strontium orthoplumbate (Sr2PbO4) (space group I4/mmm) by MACE-MPA-0 (machine-learned potential) → lowest optical-branch frequency at the BZ center (negative for an imaginary mode) -67.63 cm-1
AlSiTe3 (space group P-31m) by rVV10 → lowest optical-branch frequency at the BZ center (negative for an imaginary mode) 58.92 cm-1
HfTi2Ga (space group Pmmm) by PET-MAD-S 1.6 (machine-learned potential) → lowest optical-branch frequency at the BZ center (negative for an imaginary mode) 121.1 cm-1
magnesium metavanadate (MgV2O6) (space group C2/m), biaxially strained by -1.6% in the (010) plane by r2SCAN meta-GGA → lowest optical-branch frequency at the BZ center (negative for an imaginary mode) 114.5 cm-1
AlBN2 (space group Cm), biaxially strained by +0.75% in the (001) plane by rev-vdW-DF2 → lowest optical-branch frequency at the BZ center (negative for an imaginary mode) 243.5 cm-1, directionally averaged lattice thermal conductivity κL at room temperature 182.5 W m-1 K-1, orientation-averaged phonon thermal conductivity at room temperature for isotopically pure material 188.2 W m-1 K-1
GaAlBN3 (space group Imm2) by PBEsol+D3(BJ)-ATM → lowest optical-branch frequency at the BZ center (negative for an imaginary mode) 202.6 cm-1, relative permittivity εr (electronic contribution, averaged over directions) 5.165, isotropically averaged refractive index n(λ → ∞) 2.273
Ti2V2CN (space group Imm2) by MACE-MPA-0 (machine-learned potential) → lowest optical-branch frequency at the BZ center (negative for an imaginary mode) 131.3 cm-1
B8 aluminum arsenide, -1% strain applied along the [0001] axis by AM05 → lowest optical-branch frequency at the BZ center (negative for an imaginary mode) 164.3 cm-1
CaZnGe (space group F-43m) by DFT (PBEsol) → lowest optical-branch frequency at the BZ center (negative for an imaginary mode) 169.5 cm-1
arsenic triselenide (As2Se3) (space group P-3m1), biaxially strained by +0.8% in the (0001) plane by optB86b-vdW → lowest optical-branch frequency at the BZ center (negative for an imaginary mode) 65.12 cm-1
black phosphorus, -2.25% [100] uniaxial strain, lateral dimensions fixed by DFT-LDA → lowest optical-branch frequency at the BZ center (negative for an imaginary mode) 107.1 cm-1
ZnPb4SSe4 (space group Imm2) by PET-MAD-S 1.6 (machine-learned potential) → lowest optical-branch frequency at the BZ center (negative for an imaginary mode) -102.8 cm-1
Cs2WO2S2 (space group C2/c), biaxially strained by -0.75% in the (001) plane by DFT (PBEsol) → lowest optical-branch frequency at the BZ center (negative for an imaginary mode) 23.88 cm-1, relative permittivity εr (electronic contribution, averaged over directions) 3.368, isotropically averaged refractive index n(λ → ∞) 1.835
RbK2NaCl4 (space group P2/m) by PET-MAD-S 1.6 (machine-learned potential) → lowest optical-branch frequency at the BZ center (negative for an imaginary mode) 56.45 cm-1
Sr2Au2SSeF2 (space group P4mm) by DFT (PBEsol) → lowest optical-branch frequency at the BZ center (negative for an imaginary mode) -102.3 cm-1
Co2MnSb (space group Fm-3m), on the lattice of Co2MnGa by DFT (PBEsol) → lowest optical-branch frequency at the BZ center (negative for an imaginary mode) 243.8 cm-1